| formula | space group | case | functional | change of the net moment by a vacancy [μB] |
|---|---|---|---|---|
| Th2Pd2In | P4/mbm | neutral thorium monovacancy | DFT (r2SCAN) | 0.00 |
| Pb2SnO4 | P42/mbc | neutral O vacancy | r2SCAN+rVV10 | 0.00 |